DFT results

B2GP-PLYP-D3(BJ)//ωB97X-D3(BJ) gives the polar dissociation of an isolated AlHCl molecule to AlCl⁺ and H⁻ by electron impact (remark: not checked against measurements) a thermochemical threshold E_th(0 K) of 10.09 eV.
r2SCAN-D4//ωB97X-D3(BJ) gives the gas-phase dissociative electron attachment e⁻ + MoO2(NMe2)2 → MoO(NMe2)2 + O⁻ (remark: not checked against measurements) a thermochemical threshold E_th(0 K) of 5.57 eV.
r2SCAN-D4//ωB97X-D3(BJ) predicts that the gas-phase dissociative ionization e⁻ + SnMe(OMe)3 → SnMe(OMe)2⁺ + OCH3 + 2 e⁻ (remark: not checked against measurements) has a thermochemical threshold E_th(0 K) of 10.06 eV.
r2SCAN-D4//ωB97X-D3(BJ) predicts that the polar dissociation of an isolated PbH4 molecule to PbH3⁺ and H⁻ by electron impact (remark: not checked against measurements) has a thermochemical threshold E_th(0 K) of 9.62 eV.
ωB97M-V//ωB97X-D3(BJ) gives the production of OH⁻ plus HfCl by dissociative attachment of a free electron to vapor-phase HfCl(OH) (remark: not checked against measurements; the spin-orbit correction may lower a closed shell slightly too much) a thermochemical threshold E_th(0 K) of 4.06 eV.
PBE0-D3(BJ)//ωB97X-D3(BJ) predicts that the gas-phase ion-pair formation e⁻ + IrCp(N2) → Ir(N2)⁺ + Cp⁻ + e⁻ (remark: not checked against measurements) has a thermochemical threshold E_th(0 K) of 10.10 eV.
r2SCAN-D4//ωB97X-D3(BJ) predicts that the gas-phase dissociative electron attachment e⁻ + AlMe(CF3) → AlMe + CF3⁻ (remark: not checked against measurements) has a thermochemical threshold E_th(0 K) of 0.46 eV.
PBE0-D3(BJ)//ωB97X-D3(BJ) predicts that dissociative electron capture by gaseous BClBr to give BCl + Br⁻ (remark: not checked against measurements) has a thermochemical threshold E_th(0 K) of -0.25 eV.
PBE0-D3(BJ)//ωB97X-D3(BJ) predicts that the gas-phase dissociative ionization e⁻ + SeF2 → SeF + F⁺ + 2 e⁻ (remark: not checked against measurements) has a thermochemical threshold E_th(0 K) of 20.90 eV.
PBE0-D3(BJ)//ωB97X-D3(BJ) predicts that the gas-phase dissociative electron attachment e⁻ + WF5(OtBu) → WF5⁻ + OtBu (remark: not checked against measurements) has a thermochemical threshold E_th(0 K) of 1.78 eV.
B2GP-PLYP-D3(BJ)//ωB97X-D3(BJ) predicts that the production of NH2⁻ plus Ta(NH2) by dissociative attachment of a free electron to vapor-phase Ta(NH2)2 (remark: not checked against measurements; spin-contaminated) has a thermochemical threshold E_th(0 K) of 3.81 eV.
r2SCAN-D4//ωB97X-D3(BJ) gives the gas-phase dissociative electron attachment e⁻ + SiH3(CH2tBu) → SiH3⁻ + CH2tBu (remark: not checked against measurements) a thermochemical threshold E_th(0 K) of 2.01 eV.
PBE0-D3(BJ)//ωB97X-D3(BJ) gives the gas-phase dissociative ionization e⁻ + WCl5(OiPr) → WCl4(OiPr)⁺ + Cl + 2 e⁻ (remark: not checked against measurements) a thermochemical threshold E_th(0 K) of 10.13 eV.
ωB97M-V//ωB97X-D3(BJ) predicts that the gas-phase dissociative ionization e⁻ + Se(NMe2) → Se⁺ + NMe2 + 2 e⁻ (remark: not checked against measurements) has a thermochemical threshold E_th(0 K) of 12.16 eV.
B2GP-PLYP-D3(BJ)//ωB97X-D3(BJ) predicts that the OH⁺ + Rh(OH) + 2e⁻ fragmentation channel of gas-phase Rh(OH)2 under electron impact (remark: not checked against measurements) has a thermochemical threshold E_th(0 K) of 16.23 eV.
r2SCAN-D4//ωB97X-D3(BJ) gives the gas-phase electron-impact dissociative ionization e + C2H3 → CH2⁺ + CH + 2e (parent molecule: vinyl radical) (remark: not checked against measurements) a thermochemical threshold E_th(0 K) of 17.72 eV.
r2SCAN-D4//ωB97X-D3(BJ) predicts that the gas-phase ion-pair formation e⁻ + MeNH2 → NHMe⁺ (rearranged) + H⁻ + e⁻ (parent molecule: methylamine) (remark: not checked against measurements) has a thermochemical threshold E_th(0 K) of 9.48 eV.
CCSD(T)//ωB97X-D3(BJ) gives the gas-phase dissociative ionization e⁻ + InHBr → InBr⁺ + H + 2 e⁻ (remark: not checked against measurements) a thermochemical threshold E_th(0 K) of 10.02 eV.
r2SCAN-D4//ωB97X-D3(BJ) gives dissociative electron capture by gaseous MoBr(CO) to give Mo(CO) + Br⁻ (remark: not checked against measurements) a thermochemical threshold E_th(0 K) of 0.89 eV.
r2SCAN-D4//ωB97X-D3(BJ) predicts that the gas-phase dissociative electron attachment e⁻ + TiCpCl → TiCp + Cl⁻ (remark: not checked against measurements; a ground state's spin is unsure) has a thermochemical threshold E_th(0 K) of 1.95 eV.
ωB97M-V//ωB97X-D3(BJ) predicts that the gas-phase dissociative electron attachment e⁻ + Mg(NH2)(NEt2) → Mg(NEt2) + NH2⁻ (remark: not checked against measurements) has a thermochemical threshold E_th(0 K) of 3.06 eV.
ωB97M-V//ωB97X-D3(BJ) predicts that the gas-phase ion-pair formation e⁻ + TaCl2(OMe) → TaCl(OMe)⁺ + Cl⁻ + e⁻ (remark: not checked against measurements; spin-contaminated) has a thermochemical threshold E_th(0 K) of 8.43 eV.
B2GP-PLYP-D3(BJ)//ωB97X-D3(BJ) predicts that the gas-phase dissociative electron attachment e⁻ + ZrPhCl3 → ZrPhCl2 + Cl⁻ (remark: not checked against measurements) has a thermochemical threshold E_th(0 K) of 1.64 eV.
B2GP-PLYP-D3(BJ)//ωB97X-D3(BJ) predicts that the gas-phase ion-pair formation e⁻ + TaCl4(OiPr) → TaCl3(OiPr)⁺ + Cl⁻ + e⁻ (remark: not checked against measurements) has a thermochemical threshold E_th(0 K) of 6.63 eV.